When YZrGa (space group No. 139) is calculated with DFT-r2SCAN, the mean Bader atomic volume of yttrium is 18.3 Å³, the mean Bader atomic volume of zirconium is 20.5 Å³ and the mean Bader atomic volume of gallium is 32.5 Å³.